DFT results

Ru2Si in C2/m by r²SCAN => incompressibility 285 GPa
La6Au2ON in P21/c by r2SCAN+rVV10 => incompressibility 74 GPa